First-principles data

MoSe₂:Nb (N_Nb = 10^20.6 cm⁻³, T_growth = 1100 °C, anion share = 0.8) by HSE06 defect energies with mass action → log₁₀ of the hole density in cm⁻³ 20.60, solid solubility as log10(atoms/cm³) 20.92, supersaturation of the dopant -0.211 eV
B-doped diamond (C) with a dopant concentration of 10^19.4 cm⁻³, annealed at 600 °C after growth at 1700 °C and a hydrogen pressure of 10^−1 bar by our DFT code (r2SCAN) (remark: hydrogen from H2 or its compound with the anion, whichever gives it the lower chemical potential) → log₁₀ of the hole density in cm⁻³ 18.35, solid solubility as log10(atoms/cm³) 20.28, supersaturation of the dopant -0.762 eV
GaAs:Zn (N_Zn = 10^18.7 cm⁻³, T_growth = 800 °C, anion share = 0.3) by our DFT code (r2SCAN) → log₁₀ of the hole density in cm⁻³ 18.70, acceptor binding energy 0.0222 eV, supersaturation of the dopant -0.769 eV
GaSe:Cd (N_Cd = 10^18.25 cm⁻³, T_growth = 650 °C, anion share = 1) by VASP (PBEsol) → log₁₀ of the hole density in cm⁻³ 18.05, log₁₀(compensating charge density/cm⁻³) 15.44, supersaturation of the dopant 0.161 eV